Calculated properties

Formula, Space group, System, Functional, Remark, Result
the gas-phase dissociative electron attachment e⁻ + Ta(NtBu)(NH2)3 → Ta(NH2)3 + NtBu⁻, -, -, r2SCAN-D4//ωB97X-D3(BJ), not checked against measurements, 0 K thermochemical threshold energy 5.85 eV
zinc-blende GaAs, F-43m, "B on Ga's site, neutral", r²SCAN, -, B displacement from the ideal lattice site 0.00 Å